Simulation summary

Task: estimate the r²SCAN+rVV10 result for polar orthorhombic (Pca21) ZrO2 with La on 6.25% of the cation sites and compensating vacancies on 1.56% of the O sites ((111) film at 0% biaxial strain, one quasi-random Zr30La2O63 cell, uniform polarization reversal through the tetragonal structure).
Answer: average anion displacement relative to the cations 0.510 Å and path-averaged effective charge of an anion -1.97 e

Task: estimate the transition-state theory on r²SCAN+rVV10 result for the reaction Se-Se + H2 → Se-H + H-Se of one molecule with one Se-Se bond in As2Se3 with an amorphous structure (scissile homonuclear Se–Se bond of 2.37 Å, picked for low TS energy, attacked Se bound to 1 Se and 1 As, leaving Se bound to 1 Se and 1 As at an angle of 86° to the bond) (remark: not checked against measurements; a learned potential made the glass; other bonds change too; no tunnelling or back reaction).
Answer: log10 of the pre-exponential factor in s⁻¹ at 900 °C, including the zero-point contribution 11.0